* F-terminated amorphous Al$_{2}$O$_{3}$ (7.2 F nm⁻²), surface Al atom (bonded to 4 O and F, and to O of the adsorbate; 1.7 Å below the adsorbate-free surface's top heavy atom) beside intact adsorbed acetic acid, coverage = 0.90/nm2: HSE06 ΔSCF on r²SCAN+rVV10 geometries (remark: its lab check passed, but had no case like this; one small patch, and a learned potential made the glass; the surface is metastable, as it has a lower form) Al 2p3/2 chemical shift referenced to the substrate's own Al 2p3/2 line 0.69 eV